Relaxed structures from a DFT study of interstitial Co in MgZnSe2 (P-4m2)

They can include metastable forms and reference structures, such as a clean host or a free molecule. Learned potentials proposed many of the starting structures, and made any amorphous part.

A periodic cell (CoMg12Se24Zn12, charge +3, atomic moments summing to 3.4 μB), relaxed in r2SCAN+rVV10:
49
Lattice="-4.0806 -8.1612 -5.8158 4.0806 -8.1612 5.8158 -8.1612 4.0806 5.8158" pbc="T T T"
Zn -2.041 -10.206 -2.884
Zn -6.279 -6.145 -2.796
Zn -2.007 -6.136 -2.746
Se -6.081 -8.186 -1.555
Se -6.027 -4.091 -1.563
Se -2.066 -12.246 -1.54
Se -2.028 -8.187 -1.506
Se -2.005 -4.076 -1.508
Mg -4.103 -12.195 -0.025
Mg -0.12 -12.116 0.013
Mg -8.1 -8.185 -0.002
Mg -4.069 -8.168 0.007
Mg -0.024 -8.14 0.043
Mg -7.983 -4.212 0.014
Mg -4.025 -4.128 0.023
Mg 0.013 -4.109 0.026
Mg -0.093 -0.14 -0.007
Se 0.125 -14.295 1.459
Se -4.046 -10.196 1.536
Se -4.063 -2.05 1.491
Se -8.214 -2.043 1.461
Se 0.02 -10.169 1.577
Se -8.143 -6.179 1.574
Se -4.045 -6.155 1.564
Se 0.013 -6.117 1.557
Se 0.018 -2.083 1.56
Zn -6.095 -10.2 2.787
Zn -6.083 -5.905 2.785
Zn -2.028 -10.175 2.917
Zn -1.995 -6.097 2.937
Zn -2.042 -2.068 2.886
Zn 2.037 -10.203 2.95
Zn -5.886 -2.037 3.04
Se 2.033 -8.153 4.279
Se -2.005 -8.147 4.284
Se -6.139 -4.064 4.329
Se -2.056 -4.066 4.289
Se -6.098 0.001 4.32
Se -6.071 -12.151 4.4
Se -6.104 -8.256 4.405
Co -6.093 -10.201 5.84
Mg 0.019 -8.158 5.808
Mg -3.941 -8.016 5.847
Mg -4.06 -4.047 5.827
Se 0.016 -6.087 7.318
Se -4.068 -6.051 7.409
Se -4.074 -2.03 7.362
Zn -1.999 -6.307 8.607
Zn -6.117 -2.039 8.727

A periodic cell (CoMg12Se24Zn12, charge +1, atomic moments summing to 1.9 μB), relaxed in r2SCAN+rVV10 with forces of up to 0.12 eV/Å left:
49
Lattice="-4.0806 -8.1612 -5.8158 4.0806 -8.1612 5.8158 -8.1612 4.0806 5.8158" pbc="T T T"
Zn -6.225 -6.039 -2.968
Co -3.646 -8.164 -2.851
Se -6.008 -8.166 -1.649
Se -2.019 -12.255 -1.544
Se -6.139 -4.08 -1.539
Se -2.014 -4.07 -1.505
Se -1.879 -8.174 -1.391
Mg -8.067 -8.163 -0.036
Mg -8.171 -4.069 -0.002
Mg -4.091 -4.095 -0.03
Mg -4.049 -8.169 0.064
Se -0.036 -14.296 1.502
Se 0.005 -10.258 1.546
Se -4.077 -10.231 1.508
Se -8.129 -6.126 1.496
Se -4.09 -6.109 1.515
Se 0.012 -6.08 1.523
Se -8.167 -2.035 1.525
Se -4.135 -2.04 1.467
Se -0.029 -2.026 1.486
Zn -2.139 -2.124 2.832
Zn -6.108 -10.215 2.888
Zn -2.055 -10.202 2.898
Zn -10.139 -6.177 2.88
Zn -6.112 -6.128 2.917
Zn -2.049 -6.131 2.881
Zn -10.162 -1.98 2.914
Zn -6.131 -2.036 2.907
Se -2.042 -8.162 4.249
Se 2.02 -8.15 4.224
Se -2.037 -4.089 4.249
Se -6.112 -12.244 4.272
Se -6.088 -8.179 4.266
Se -6.081 -4.08 4.275
Se -6.033 0.015 4.258
Mg -4.057 -8.162 5.8
Mg -0.003 -8.16 5.762
Mg -8.118 -8.146 5.761
Mg -4.045 -4.096 5.803
Mg 0.001 -4.072 5.765
Mg -8.075 -0.021 5.753
Mg -7.96 -4.095 5.955
Se -4.082 -6.13 7.33
Se -0.043 -6.117 7.276
Se -4.043 -2.037 7.299
Zn -6.106 -6.138 8.714
Zn -2.049 -6.108 8.695
Zn -6.086 -2.023 8.67
Mg -4.107 -4.076 11.523

A periodic cell (CoMg12Se24Zn12, charge -1), relaxed in r2SCAN+rVV10:
49
Lattice="-4.0806 -8.1612 -5.8158 4.0806 -8.1612 5.8158 -8.1612 4.0806 5.8158" pbc="T T T"
Zn -6.107 -6.05 -2.889
Zn -2.032 -10.242 -2.694
Se -2.088 -4.173 -1.645
Se -6.103 -8.095 -1.505
Se -6.09 -3.998 -1.535
Se -2.024 -12.285 -1.423
Se -2.056 -8.173 -1.317
Mg -0.127 -4.032 -0.135
Mg -0.09 -16.204 -0.023
Mg -8.155 -8.126 -0.001
Mg -8.092 -3.954 0.001
Mg -3.995 -4.003 -0.045
Mg -4.084 -12.182 0.059
Mg 0.034 -12.19 0.083
Mg -4.119 -8.076 0.097
Mg 0.018 -8.064 0.075
Co -10.189 -5.424 0.948
Se -7.997 -6.057 1.428
Se -0.142 -1.994 1.369
Se -0.021 -14.235 1.55
Se 0.018 -10.121 1.549
Se -0.003 -5.988 1.533
Se -4.061 -1.986 1.542
Se -4.105 -10.149 1.592
Se -4.079 -6.008 1.578
Se -8.132 -1.968 1.559
Zn -10.206 -3.348 2.133
Zn -2.016 -10.128 2.914
Zn 2.019 -6.076 2.897
Zn -2.025 -6.046 2.924
Zn -6.105 -1.977 2.902
Zn -2.025 -1.948 2.938
Zn 2.029 -10.257 3.01
Zn -6.128 -10.18 2.995
Zn -6.09 -6.005 2.991
Se 1.992 -8.115 4.24
Se -6.13 -12.276 4.347
Se -6.121 -8.097 4.322
Se -2.045 -8.084 4.307
Se -2.022 -4.002 4.322
Se -6.12 0.05 4.315
Se -6.11 -3.979 4.351
Mg 0.008 -8.11 5.828
Mg -4.08 -8.116 5.857
Mg -4.057 -4.022 5.857
Se -4.1 -6.063 7.358
Se -0.004 -6.079 7.369
Se -4.068 -1.982 7.382
Zn -2.058 -6.098 8.714

A periodic cell (CoMg12Se24Zn12, charge -1, atomic moments summing to 1.8 μB), relaxed in r2SCAN+rVV10:
49
Lattice="-4.0806 -8.1612 -5.8158 4.0806 -8.1612 5.8158 -8.1612 4.0806 5.8158" pbc="T T T"
Zn -6.169 -6.04 -2.862
Zn -2.09 -10.019 -2.785
Se -2.089 -4.14 -1.642
Se -2.037 -12.14 -1.539
Se -6.093 -8.125 -1.519
Se -6.122 -4.003 -1.481
Se -2.068 -8.072 -1.319
Mg -0.13 -4.078 -0.127
Mg -4.053 -12.2 0.021
Mg -8.11 -8.184 0.011
Mg -3.993 -4.029 -0.044
Mg -0.086 -16.173 0.091
Mg -0.031 -12.155 0.05
Mg -4.12 -8.121 0.104
Mg 0.015 -8.091 0.06
Mg -8.064 -3.869 0.122
Co -10.14 -5.295 0.718
Se -0.135 -2.08 1.436
Se -7.996 -6.148 1.475
Se 0.018 -6.027 1.535
Se -4.055 -2.007 1.534
Se -0.111 -14.141 1.574
Se -4.111 -10.196 1.601
Se 0.001 -10.119 1.566
Se -4.069 -6.041 1.57
Se -8.06 -1.872 1.626
Zn -10.201 -3.265 2.033
Zn -2.028 -10.151 2.933
Zn -2.01 -6.055 2.91
Zn 2.026 -6.039 2.93
Zn -6.05 -1.969 2.941
Zn -2.061 -2.003 2.948
Zn -6.136 -10.217 3
Zn 2.014 -10.218 3.03
Zn -6.048 -6.084 3.006
Se -6.116 -12.367 4.302
Se -2.039 -8.09 4.295
Se 2.036 -8.086 4.283
Se -6.109 -4.022 4.335
Se -2.028 -4.036 4.335
Se -6.126 -8.155 4.354
Se -6.094 0.052 4.357
Mg 0.009 -8.136 5.814
Mg -4.058 -8.104 5.853
Mg -4.07 -4.046 5.854
Se -0.012 -6.1 7.333
Se -4.137 -6.068 7.356
Se -4.07 -2.028 7.398
Zn -2.072 -6.161 8.649

A periodic cell (CoMg12Se24Zn12, charge -3), relaxed in r2SCAN+rVV10 with forces of up to 0.16 eV/Å left:
49
Lattice="-4.0806 -8.1612 -5.8158 4.0806 -8.1612 5.8158 -8.1612 4.0806 5.8158" pbc="T T T"
Zn -6.282 -6.222 -2.83
Se -2.022 -4.159 -1.663
Se -2.01 -8.063 -1.629
Se -1.975 -12.246 -1.482
Se -6.218 -4.11 -1.521
Se -6.112 -8.236 -1.404
Mg -4.061 -4.032 -0.142
Mg -3.969 -8.167 0.005
Mg -0.04 -4.199 -0.036
Mg -8.385 -3.699 -0.019
Mg -0.249 -0.239 0.007
Mg -4.001 -12.25 0.091
Mg -8.069 -8.144 0.257
Se -0.334 -14.489 1.427
Se -0.066 -10.31 1.435
Se -3.992 -6.019 1.422
Se -8.164 -5.882 1.41
Se -0.01 -6.212 1.542
Se -3.819 -2.051 1.515
Se -4.145 -10.187 1.593
Se 0.078 -2.212 1.584
Se -7.528 -2.013 1.702
Zn -9.986 -1.781 2.198
Zn -6.098 -5.68 2.687
Zn -2.052 -10.223 2.886
Zn -2.053 -6.198 2.962
Zn -10.076 -6.091 2.963
Zn -1.881 -2.113 3.005
Zn -5.673 -1.957 3.142
Zn -5.846 -10.034 3.567
Se -6.163 -7.608 4.035
Se 1.86 -8.238 4.215
Se -6.368 -12.501 4.341
Se -2.211 -8.224 4.333
Se -1.988 -4.154 4.387
Se -5.956 -3.971 4.446
Se -5.999 0.023 4.496
Mg -7.886 -8.369 5.743
Mg -8.167 -4.151 5.742
Co -6.524 -10.559 5.812
Mg -4.58 -8.633 5.78
Mg -0.137 -8.181 5.814
Mg -3.978 -4.12 6.028
Se -4.175 -6.352 7.232
Se -0.152 -6.171 7.391
Se -3.952 -2.057 7.534
Zn -6.182 -6.179 8.623
Zn -2.268 -6.303 8.719
Zn -6.077 -2.039 8.733

A periodic cell (CoMg12Se24Zn12, charge -3, atomic moments summing to 1.7 μB), relaxed in r2SCAN+rVV10 with forces of up to 0.16 eV/Å left:
49
Lattice="-4.0806 -8.1612 -5.8158 4.0806 -8.1612 5.8158 -8.1612 4.0806 5.8158" pbc="T T T"
Zn -6.305 -6.135 -2.814
Se -2.003 -4.253 -1.714
Se -1.996 -8.125 -1.574
Se -2.053 -12.248 -1.542
Se -6.235 -4.069 -1.484
Se -6.078 -8.197 -1.429
Mg -4.014 -4.042 -0.171
Mg -0.315 -0.283 -0.018
Mg -4.014 -12.228 0.122
Mg -3.977 -8.172 0.051
Mg -8.404 -3.698 0.077
Mg -8.024 -8.125 0.25
Se -0.474 -14.421 1.318
Se -0.075 -10.34 1.437
Se -3.991 -6.001 1.435
Se -8.118 -5.884 1.436
Se -0.024 -6.201 1.517
Se -3.715 -2.058 1.482
Se -4.198 -10.178 1.634
Se 0.098 -2.209 1.572
Se -7.359 -1.928 1.631
Zn -9.82 -2.223 2.271
Zn -6.062 -5.589 2.741
Zn -2.08 -10.214 2.876
Zn -10.063 -6.09 2.918
Zn -2.044 -6.181 2.963
Zn -1.832 -2.108 3.027
Zn -5.552 -1.886 3.11
Zn -6.104 -9.958 3.577
Se -6.146 -7.481 4.111
Se 1.826 -8.264 4.177
Se -2.232 -8.211 4.316
Se -6.383 -12.582 4.362
Se -1.991 -4.144 4.402
Se -5.932 -3.861 4.458
Se -5.959 0.028 4.522
Mg -8.009 -8.31 5.613
Mg -8.201 -0.113 5.743
Mg -4.574 -8.641 5.776
Mg -0.164 -8.2 5.805
Mg -8.126 -4.169 5.767
Co -6.584 -10.586 5.868
Mg -3.974 -4.124 6.047
Se -4.17 -6.352 7.249
Se -0.163 -6.184 7.382
Se -3.96 -2.038 7.546
Zn -6.182 -6.248 8.629
Zn -2.236 -6.341 8.714
Zn -6.113 -2.059 8.708

A periodic cell (CoMg12Se24Zn12, charge -2, atomic moments summing to 1 μB), relaxed in r2SCAN+rVV10 with forces of up to 0.12 eV/Å left:
49
Lattice="-4.0806 -8.1612 -5.8158 4.0806 -8.1612 5.8158 -8.1612 4.0806 5.8158" pbc="T T T"
Zn -6.178 -6 -2.866
Zn -2.039 -10.104 -2.688
Se -2.128 -4.165 -1.665
Se -2.025 -12.21 -1.45
Se -6.088 -8.115 -1.545
Se -6.179 -3.979 -1.461
Se -2.051 -8.07 -1.255
Mg -0.157 -4.092 -0.16
Mg -4.026 -4.018 -0.052
Mg -8.124 -8.152 -0.032
Mg 0.037 -16.189 0.085
Mg -4.067 -12.192 0.053
Mg 0.008 -12.177 0.085
Mg -4.13 -8.07 0.1
Mg 0.032 -8.077 0.088
Mg -8.219 -3.931 0.1
Co -10.176 -5.403 0.937
Se -0.162 -2.093 1.338
Se -7.938 -6.142 1.402
Se -4.033 -2.002 1.531
Se -0.124 -14.156 1.588
Se -4.106 -10.154 1.582
Se 0.014 -10.118 1.578
Se -4.067 -6.009 1.59
Se 0.038 -6.01 1.555
Se -8.054 -1.896 1.588
Zn -10.216 -3.336 2.072
Zn -2.032 -10.152 2.933
Zn 2.052 -6.058 2.946
Zn -2.005 -6.041 2.911
Zn -1.991 -1.988 2.905
Zn -6.053 -1.945 2.894
Zn -6.14 -10.214 2.975
Zn 2.024 -10.219 3.048
Zn -6.097 -6.056 2.983
Se -6.138 -12.32 4.238
Se -6.118 -8.142 4.339
Se -2.016 -8.082 4.291
Se 2.079 -8.093 4.302
Se -6.115 -3.995 4.328
Se -2.022 -4.018 4.339
Se -6.118 0.06 4.326
Mg -4.047 -8.123 5.841
Mg 0.04 -8.135 5.812
Mg -4.077 -4.033 5.843
Se -4.153 -6.071 7.33
Se -0.03 -6.103 7.334
Se -4.077 -1.997 7.361
Zn -2.093 -6.131 8.647

A periodic cell (CoMg12Se24Zn12, charge -2, atomic moments summing to 2.3 μB), relaxed in r2SCAN+rVV10:
49
Lattice="-4.0806 -8.1612 -5.8158 4.0806 -8.1612 5.8158 -8.1612 4.0806 5.8158" pbc="T T T"
Zn -6.155 -6.05 -2.877
Zn -2.079 -9.996 -2.759
Se -2.074 -4.133 -1.658
Se -2.037 -12.13 -1.533
Se -6.103 -8.116 -1.503
Se -6.108 -4.011 -1.493
Se -2.08 -8.031 -1.306
Mg -0.12 -4.062 -0.13
Mg -3.976 -4.032 -0.054
Mg -4.05 -12.179 0.027
Mg -0.016 -12.149 0.047
Mg -0.06 -16.195 0.069
Mg -4.126 -8.11 0.128
Mg 0 -8.069 0.074
Mg -8.077 -3.92 0.086
Co -10.136 -5.382 0.741
Se -0.176 -2.078 1.437
Se -7.968 -6.165 1.468
Se 0.009 -6.005 1.549
Se -4.046 -2.006 1.518
Se -0.1 -14.157 1.554
Se -4.11 -10.185 1.601
Se 0.002 -10.109 1.57
Se -4.074 -6.021 1.578
Se -8.055 -1.904 1.57
Zn -10.184 -3.312 2.007
Zn -2.037 -10.146 2.923
Zn -2.021 -6.048 2.918
Zn -6.058 -1.966 2.928
Zn 2.032 -10.208 3.014
Zn -2.069 -2.002 2.972
Zn -6.132 -10.243 3.115
Zn -6.056 -6.025 3.064
Se -6.114 -12.477 4.328
Se -6.138 -8.104 4.348
Se -2.04 -8.089 4.301
Se 2.047 -8.076 4.269
Se -6.106 0.029 4.333
Se -6.131 -3.954 4.358
Se -2.041 -4.036 4.361
Mg -4.089 -8.112 5.831
Mg 0.022 -8.139 5.799
Mg -4.063 -0.025 5.823
Mg -4.098 -4.017 5.863
Se -4.13 -6.071 7.33
Se 0.002 -6.102 7.312
Se -4.058 -2.011 7.399
Zn -2.067 -6.203 8.631
Zn -6.117 -1.941 8.725

A periodic cell (CoMg12Se24Zn12, atomic moments summing to 1.1 μB), relaxed in r2SCAN+rVV10 with forces of up to 0.18 eV/Å left:
49
Lattice="-4.0806 -8.1612 -5.8158 4.0806 -8.1612 5.8158 -8.1612 4.0806 5.8158" pbc="T T T"
Co -3.355 -8.053 -3.117
Zn -6.216 -6.115 -2.939
Se -2.028 -12.212 -1.563
Se -6.118 -8.174 -1.555
Se -2.019 -4.123 -1.571
Se -6.151 -4.096 -1.544
Se -1.973 -8.193 -1.277
Mg -4.079 -4.119 -0.063
Mg -8.142 -8.162 0.01
Mg -8.181 -4.076 0.018
Mg -4.12 -8.18 0.051
Se -0.122 -14.318 1.478
Se 0 -10.252 1.531
Se -4.105 -10.238 1.526
Se -8.12 -6.123 1.527
Se -4.091 -6.11 1.526
Se 0.018 -6.075 1.514
Se -4.061 -2.065 1.464
Se -8.037 -2.007 1.481
Se -0.044 -2.002 1.49
Zn -10.043 -2.083 2.843
Zn -6.119 -10.223 2.909
Zn -2.06 -10.22 2.886
Zn -10.145 -6.056 2.897
Zn -6.102 -6.121 2.929
Zn -2.033 -6.114 2.869
Zn -2.075 -2.066 2.882
Zn -6.045 -2.031 2.899
Se -2.026 -8.159 4.23
Se 2.012 -8.169 4.222
Se -6.117 -12.261 4.274
Se -6.102 -8.178 4.288
Se -6.079 -4.069 4.287
Se -2.032 -4.085 4.267
Se -6.081 0.011 4.275
Mg -8.154 -8.178 5.783
Mg -0.001 -8.175 5.772
Mg -4.039 -8.142 5.777
Mg -4.045 -4.078 5.816
Mg 0.016 -4.077 5.775
Mg -8.137 0.016 5.765
Mg -8.024 -4.087 5.907
Se -4.09 -6.123 7.322
Se -0.054 -6.131 7.283
Se -4.071 -2.041 7.338
Zn -6.124 -6.158 8.707
Zn -2.056 -6.121 8.691
Zn -6.115 -2.014 8.712
Mg -4.113 -4.08 11.538

A periodic cell (CoMg12Se24Zn12, charge +2, atomic moments summing to 2.7 μB), relaxed in r2SCAN+rVV10:
49
Lattice="-4.0806 -8.1612 -5.8158 4.0806 -8.1612 5.8158 -8.1612 4.0806 5.8158" pbc="T T T"
Co -4.022 -8.167 -2.932
Zn -6.233 -5.995 -2.933
Se -6.046 -8.164 -1.588
Se -2.029 -8.163 -1.563
Se -2.026 -12.293 -1.532
Se -6.1 -4.059 -1.523
Se -2.013 -4.032 -1.514
Mg -8.159 -8.18 0.028
Mg -8.146 -4.066 -0.014
Mg -4.065 -4.089 -0.005
Mg -4.051 -8.159 0.138
Se 0.028 -14.316 1.542
Se -4.059 -10.237 1.521
Se -0.001 -10.243 1.518
Se -8.089 -6.12 1.491
Se -4.061 -6.091 1.544
Se 0.012 -6.084 1.51
Se -8.109 -2.025 1.496
Se -4.096 -2.035 1.49
Se 0.027 -2.016 1.534
Zn -6.098 -10.207 2.884
Zn -2.034 -10.195 2.899
Zn -10.044 -6.254 2.891
Zn -6.087 -6.13 2.933
Zn -2.018 -6.133 2.904
Zn -2.146 -2.173 2.881
Zn -6.102 -2.048 2.911
Zn -10.049 -1.907 2.897
Se 2.022 -8.161 4.23
Se -6.069 -12.245 4.253
Se -6.085 -8.184 4.271
Se -2.02 -8.165 4.254
Se -6.14 -4.081 4.279
Se -2.044 -4.107 4.291
Se -6.039 0.018 4.25
Mg -8.121 -8.118 5.737
Mg -8.084 -0.051 5.723
Mg 0.006 -8.164 5.772
Mg -4.042 -8.144 5.785
Mg -4.096 -4.1 5.801
Mg 0.001 -4.076 5.789
Mg -8.079 -4.087 5.895
Se -4.064 -6.128 7.324
Se -0.006 -6.125 7.288
Se -4.041 -2.057 7.313
Zn -6.096 -6.113 8.672
Zn -2.03 -6.106 8.681
Zn -6.082 -2.055 8.664
Mg -4.071 -4.082 11.45

A periodic cell (CoMg12Se24Zn12, charge +4, atomic moments summing to 1.1 μB), relaxed in r2SCAN+rVV10 with forces of up to 0.12 eV/Å left:
49
Lattice="-4.0806 -8.1612 -5.8158 4.0806 -8.1612 5.8158 -8.1612 4.0806 5.8158" pbc="T T T"
Zn -2.035 -10.187 -2.854
Zn -6.482 -6.114 -2.663
Zn -1.983 -6.117 -2.539
Se -1.999 -12.252 -1.554
Se -6.075 -8.18 -1.589
Se -6.048 -4.069 -1.532
Se -2.012 -8.211 -1.435
Se -1.992 -4.028 -1.42
Mg -0.08 -12.137 0.03
Mg -8.08 -8.158 -0.024
Mg -4.092 -8.165 0.006
Mg -8.042 -4.165 -0.001
Mg -0.083 -0.105 0.028
Mg -0.023 -8.16 0.126
Mg -4.04 -4.149 0.056
Mg 0.028 -4.097 0.1
Se 0.299 -14.284 1.511
Se -4.002 -10.222 1.479
Se -8.174 -6.151 1.546
Se -8.366 -2.034 1.498
Se -4.071 -2.047 1.493
Se 0.036 -10.21 1.605
Se -4.046 -6.18 1.585
Se 0.019 -6.121 1.585
Se 0.049 -2.047 1.575
Zn -6.116 -10.229 2.542
Zn -6.106 -5.703 2.625
Zn -2.031 -10.173 2.92
Zn -2.024 -2.077 2.861
Zn 2.036 -10.205 2.985
Zn -1.988 -6.11 2.96
Zn -5.705 -2.023 3.199
Se -6.107 -12.005 4.343
Se -2.01 -8.166 4.295
Se 2.065 -8.142 4.283
Se -6.172 -4.065 4.347
Se -2.05 -4.063 4.265
Se -6.11 0.041 4.332
Se -6.103 -8.464 4.351
Mg 0.013 -4.033 5.712
Co -6.091 -10.229 5.838
Mg 0.036 -8.167 5.788
Mg -3.972 -8.052 5.821
Mg -4.046 -4.093 5.785
Se 0.011 -6.072 7.27
Se -4.135 -2.042 7.266
Se -4.113 -6.08 7.377
Zn -2.023 -6.471 8.431
Zn -6.107 -2.041 8.728

A periodic cell (CoMg12Se24Zn12, charge +4, atomic moments summing to 2.7 μB), relaxed in r2SCAN+rVV10 with forces of up to 0.13 eV/Å left:
49
Lattice="-4.0806 -8.1612 -5.8158 4.0806 -8.1612 5.8158 -8.1612 4.0806 5.8158" pbc="T T T"
Zn -2.037 -10.193 -2.871
Zn -6.337 -6.128 -2.747
Zn -1.982 -6.124 -2.653
Se -2.034 -12.253 -1.56
Se -6.078 -8.191 -1.579
Se -2.013 -8.197 -1.483
Se -6.045 -4.072 -1.545
Se -1.999 -4.052 -1.474
Mg -0.134 -12.139 0.033
Mg -8.078 -8.169 -0.029
Mg -4.079 -8.165 -0.016
Mg -7.993 -4.181 0.023
Mg -4.032 -4.127 0.031
Mg -0.117 -0.108 0.017
Mg -0.022 -8.156 0.074
Mg 0.013 -4.102 0.054
Se -4.011 -10.212 1.482
Se -8.188 -2.032 1.548
Se -4.074 -2.041 1.489
Se 0.106 -14.289 1.574
Se 0.03 -10.195 1.585
Se -8.152 -6.17 1.565
Se -4.038 -6.171 1.562
Se 0.013 -6.123 1.562
Se 0.042 -2.059 1.56
Zn -6.101 -10.215 2.596
Zn -6.079 -5.719 2.651
Zn -2.03 -10.179 2.912
Zn -1.989 -6.101 2.939
Zn -2.037 -2.064 2.853
Zn 2.03 -10.206 2.967
Zn -5.851 -2.034 3.078
Se -2.012 -8.157 4.276
Se 2.047 -8.144 4.267
Se -6.144 -4.065 4.348
Se -2.045 -4.059 4.253
Se -6.102 0.015 4.334
Se -6.09 -11.924 4.463
Se -6.117 -8.507 4.46
Mg -0.009 -4.045 5.734
Mg 0.025 -8.161 5.785
Mg -3.945 -8.04 5.832
Mg -4.031 -4.069 5.787
Co -6.106 -10.21 6.07
Se 0.022 -6.076 7.295
Se -4.114 -2.037 7.298
Se -4.096 -6.062 7.386
Zn -2.011 -6.501 8.44
Zn -6.119 -2.04 8.717

A periodic cell (CoMg12Se24Zn12, charge +4, atomic moments summing to 4.1 μB), relaxed in r2SCAN+rVV10:
49
Lattice="-4.0806 -8.1612 -5.8158 4.0806 -8.1612 5.8158 -8.1612 4.0806 5.8158" pbc="T T T"
Zn -2.031 -10.218 -2.893
Zn -6.3 -6.142 -2.787
Zn -2.004 -6.135 -2.742
Se -6.087 -8.191 -1.566
Se -6.026 -4.089 -1.564
Se -2.071 -12.243 -1.524
Se -2.032 -8.193 -1.517
Se -1.999 -4.075 -1.519
Mg -0.121 -12.109 0.017
Mg -8.092 -8.182 0.013
Mg -4.076 -8.161 -0.005
Mg -0.024 -8.133 0.032
Mg -7.981 -4.212 0.018
Mg -4.021 -4.135 0.01
Mg -0.085 -0.153 -0.009
Se 0.137 -14.301 1.457
Se -4.044 -10.186 1.546
Se -4.078 -2.056 1.486
Se -8.221 -2.034 1.451
Se 0.021 -10.155 1.581
Se -8.132 -6.175 1.58
Se -4.042 -6.156 1.569
Se 0.015 -6.117 1.577
Se 0.021 -2.101 1.566
Zn -6.102 -10.192 2.772
Zn -6.078 -5.887 2.783
Zn -2.022 -10.178 2.913
Zn 2.039 -10.198 2.942
Zn -1.998 -6.095 2.934
Zn 2.048 -6.116 2.927
Zn -2.051 -2.067 2.86
Zn -5.868 -2.049 3.069
Se 2.035 -8.155 4.288
Se -2.01 -8.147 4.283
Se -6.133 -4.071 4.342
Se -2.067 -4.06 4.281
Se -6.085 -0.006 4.324
Se -6.067 -12.134 4.4
Se -6.108 -8.272 4.415
Co -6.088 -10.206 5.845
Mg 0.018 -8.157 5.802
Mg -3.951 -7.999 5.846
Mg -4.059 -4.037 5.841
Mg -0.033 -4.03 5.788
Mg -8.141 -0.038 5.828
Se 0.015 -6.085 7.318
Se -4.072 -6.041 7.409
Se -4.08 -2.024 7.377
Zn -2.011 -6.358 8.576

A periodic cell (CoMg12Se24Zn12, charge +1, atomic moments summing to 2 μB), relaxed in r2SCAN+rVV10:
49
Lattice="-4.0806 -8.1612 -5.8158 4.0806 -8.1612 5.8158 -8.1612 4.0806 5.8158" pbc="T T T"
Zn -2.056 -10.173 -2.857
Zn -6.193 -6.11 -2.94
Zn -2.121 -6.111 -2.87
Se -2.093 -12.233 -1.533
Se -6.229 -8.195 -1.542
Se -2.082 -8.142 -1.493
Se -6.151 -4.079 -1.548
Se -2.058 -4.075 -1.503
Mg -0.062 -12.242 0.016
Mg -4.148 -8.176 -0.01
Mg -0.026 -8.13 0.022
Mg -8.193 -4.061 -0.037
Mg -4.12 -4.103 -0.017
Mg -8.16 -8.014 0.15
Se -0.052 -14.287 1.543
Se -4.113 -10.196 1.519
Se -0.019 -10.19 1.517
Se -4.143 -6.127 1.509
Se -0.053 -6.097 1.548
Se -8.271 -2.035 1.504
Se -4.119 -2.028 1.486
Se 0.049 -2.033 1.473
Se -8.163 -6.001 1.613
Zn -6.28 -2.033 2.801
Zn -1.953 -2.03 2.77
Zn -6.139 -10.189 2.895
Zn -2.062 -10.19 2.887
Zn 1.987 -10.205 2.933
Zn -2.12 -6.122 2.887
Zn 1.994 -6.106 2.898
Zn -6.103 -6.088 2.962
Co -4.125 -2.02 4.138
Se -6.153 -12.243 4.264
Se -6.187 -8.154 4.289
Se -2.088 -8.151 4.276
Se 2.015 -8.147 4.274
Se -6.08 -4.006 4.335
Se -2.166 -4.027 4.27
Se -6.047 -0.05 4.317
Mg -4.131 -8.168 5.782
Mg -0.038 -8.123 5.776
Mg 4.056 -8.128 5.79
Mg -0.071 -4.044 5.783
Mg -8.155 -0.028 5.798
Mg -4.099 -4.203 5.963
Se -0.05 -6.097 7.301
Se -4.114 -2.027 7.295
Se -4.099 -6.221 7.42
Zn -2.023 -6.14 8.735

A periodic cell (CoMg12Se24Zn12, charge +1, atomic moments summing to 2 μB), relaxed in r2SCAN+rVV10:
49
Lattice="-4.0806 -8.1612 -5.8158 4.0806 -8.1612 5.8158 -8.1612 4.0806 5.8158" pbc="T T T"
Mg -4.095 -8.17 -5.779
Zn -6.237 -6.099 -2.965
Zn -2.083 -10.189 -2.878
Se -2.052 -12.232 -1.502
Se -2.124 -8.102 -1.492
Co -4.095 -6.141 -1.549
Se -6.03 -4.116 -1.458
Se -2.102 -4.097 -1.493
Se -6.05 -8.09 -1.442
Mg -0.021 -8.131 0.005
Mg -8.136 -4.095 0.024
Mg -0.026 -4.082 0.037
Mg -8.158 -8.128 0.058
Mg -4.068 -8.321 0.182
Mg -4.05 -3.906 0.167
Se -0.008 -10.176 1.529
Se -4.08 -6.111 1.46
Se 0.006 -6.116 1.547
Se -8.096 -2.023 1.519
Se -0.007 -14.259 1.55
Se -8.192 -6.094 1.579
Se -0.026 -2.037 1.559
Se -4.065 -1.907 1.645
Se -4.073 -10.321 1.652
Zn -10.091 -2.016 2.837
Zn 2.012 -10.18 2.921
Zn -6.128 -6.113 2.899
Zn -2.035 -6.104 2.9
Zn 2.05 -6.109 2.922
Zn -6.156 -10.215 2.975
Zn -1.986 -10.212 2.956
Zn -6.117 -2.013 2.998
Zn -2.004 -2.003 2.99
Se -6.113 -8.144 4.297
Se -2.053 -8.147 4.29
Se 2.038 -8.149 4.314
Se -6.134 -4.086 4.303
Se -2.077 -4.075 4.308
Se -6.121 -12.243 4.355
Se -6.131 0.022 4.359
Mg -8.159 -8.121 5.817
Mg -4.081 -8.124 5.825
Mg -0.014 -8.127 5.811
Mg -0.025 -4.097 5.811
Mg -4.107 -4.079 5.856
Se -4.103 -6.119 7.388
Se -0.07 -6.112 7.365
Se -4.07 -2.03 7.364
Zn -2.092 -6.113 8.792
